KN3 in P2/m by r²SCAN+rVV10 => theoretical electronic band gap 4.09 eV
Cs2Li4Te3 in I4/mmm by hybrid DFT (HSE06) => theoretical electronic band gap 3.08 eV
CuPtSbS3 in P2_1 by DFT (r2SCAN) => theoretical electronic band gap 0.00 eV
BaLuCuTe2S in Cmcm by DFT (r2SCAN) => theoretical electronic band gap 0.85 eV
LiCu2TaSe4 in P-42m by DFT (r2SCAN) => theoretical electronic band gap 1.72 eV
KLi2PS4 in I-42m by hybrid DFT (HSE06) => theoretical electronic band gap 3.58 eV
RbBiHf2O6 in R3 by an optimally tuned hybrid with spin-orbit coupling => theoretical electronic band gap 5.19 eV
CsK2Sb in Fm-3m by hybrid DFT (HSE06) => theoretical electronic band gap 1.56 eV [lab value: band gap = 1.0 eV (cubic, p-type photocathode)]